Calculated properties

m-HfO2, Hf-site Cr (CrHf), charge +1, spin 1/2, about C1 symmetry, nucleus: O with 1 Cr at 1.83 Å and 2 Hf at 2.10 to 2.12 Å, 1.83 Å from the atom with the most spin by r2SCAN on HSE06 geometries (remark: in a test radical the isotropic part was over 25% off the all-electron value) -> isotropic ¹⁷O hyperfine coupling a 3.31 MHz, axial ¹⁷O hyperfine coupling b (A∥ = a + 2b) -5.66 MHz
alpha-quartz SiO2 in P3221, interstitial O next to interstitial O, charge 0, spin 1, about C1 symmetry, nucleus: O with 2 Si at 1.62 Å, 2.78 Å from the atom with the most spin by DD-PBE0 on HSE06 geometries -> isotropic ¹⁷O hyperfine coupling a -1.31 MHz, axial ¹⁷O hyperfine coupling b (A∥ = a + 2b) -0.59 MHz, quadrupole coupling eQVzz/h of ¹⁷O -5.73 MHz, net spin on the atom (in its Voronoi cell) 0.003 electrons